First-principles data

HSE06 (partly with r2SCAN force constants) + T-matrix and Boltzmann transport predicts that zinc vacancies in zinc blende ZnSe (space group F-43m) (-2 charge state, excluding phonon scattering by free carriers) (remark: the same calculation in r2SCAN missed its lab check on dopants that give free carriers; the defect's scattering is probably a little low; a lower structure may have been missed; this charge state may not be the stable one) has a defect concentration for a 10% reduction in lattice thermal conductivity at 300 K of 1e+19 per cm³ and a defect concentration for a 50% reduction in lattice thermal conductivity at 300 K of 1.7e+20 per cm³.